| compound | case | method | remark | quadrupole coupling C_Q of ¹⁷O [MHz] | field-gradient asymmetry η |
|---|---|---|---|---|---|
| Ga-Zn-O in the amorphous phase (Ga:Zn at. ratio 5:1) | O atom (bonded to 3 Ga; 2.53 Å from the defect) at interstitial H (charge -1; as a hydroxyl; nearest metals Ga at 2.3 Å, Ga at 2.4 Å, Ga at 2.6 Å, Ga at 2.7 Å and Zn at 3.1 Å) | DFT-r2SCAN | such values missed their lab check; a learned potential made the glass; metals trap two of the electrons | 5.57 | 0.22 |